DFT results

Formula & Case & Theory & Remark & ε(+2/+1) relative to the valence band maximum of bixbyite In$_2$O$_3$ [eV] & ε(+1/0) relative to the valence band maximum of bixbyite In$_2$O$_3$ [eV] \\
\hline
O vacancy near the interface of amorphous Al$_2$O$_3$ on the (001) surface of bixbyite In$_2$O$_3$ & 0.0 Å into the bixbyite In2O3 from interface 1, at a site bonded to 1 Al + 2 In & TASK & one site in one model; a metastable level in HSE06; not converged with the cell's size; the same calculation in HSE06 missed its lab check & 2.03 & 1.30 \\